Calculated properties

gas-phase ligand exchange NbH3Cp2 + Al(CH3)3 → NbH3(CH3)Cp + Al(CH3)2Cp by ωB97X-D3(BJ) -> length of the new niobium–carbon bond in the first reaction product 2.16 Å, Mayer bond order (MBO) of the newly formed Nb–C bond in the first product 0.96, Hirshfeld partial charge on the Nb atom of the first product 0.57 e, r(Al–C) for the bond formed in the second product 2.26 Å, Mayer's bond order for the new aluminum-carbon bond in the second-listed product 1.88, Hirshfeld charge of the aluminum atom in the second product 0.50 e